Simulation summary

MEAM (force field) predicts that CoFe6Mn (No. 123) (remark: without LO-TO splitting) has a top zone-centre optical mode of 285 cm⁻¹.
MACE-MPA-0+D3(BJ) (machine-learned potential) predicts that NbCu3O4 (No. 121) (remark: without LO-TO splitting) has a top zone-centre optical mode of 704 cm⁻¹.
MACE-MPA-0 (machine-learned potential) gives Na3FeO4 (I4/mmm) (remark: not the ground state; without LO-TO splitting) a top zone-centre optical mode of 590 cm⁻¹.
GGA-PBEsol gives HgZn5S4Te2 (R3) (remark: without LO-TO splitting) a top zone-centre optical mode of 316 cm⁻¹.
GGA-PBEsol gives Sc4TaCd5 (P4/mmm) (remark: without LO-TO splitting) a top zone-centre optical mode of 202 cm⁻¹.
MACE-MPA-0+D3(BJ) (machine-learned potential) gives Sr2MoO5 (I4mm) (remark: without LO-TO splitting) a top zone-centre optical mode of 915 cm⁻¹.
rVV10 gives C5H5BrClN (No. 29) (at 1 GPa) (remark: without LO-TO splitting) a top zone-centre optical mode of 3158 cm⁻¹.
MACE-MPA-0 (machine-learned potential) gives Sc2Pb3O6 (No. 139) (remark: without LO-TO splitting) a top zone-centre optical mode of 566 cm⁻¹.
GGA-PBEsol predicts that Be2CdS2Se (No. 160) (remark: without LO-TO splitting) has a top zone-centre optical mode of 599 cm⁻¹.
EAM (force field) gives Ni4PtCoFe6 (No. 38) (remark: without LO-TO splitting) a top zone-centre optical mode of 295 cm⁻¹.
PET-MAD-S 1.6 (machine-learned potential) predicts that HfCdCu2Se2Te2 (No. 42) (remark: without LO-TO splitting) has a top zone-centre optical mode of 233 cm⁻¹.
GGA-PBEsol predicts that SnPbMg2Se4 (No. 25) (remark: without LO-TO splitting) has a top zone-centre optical mode of 228 cm⁻¹.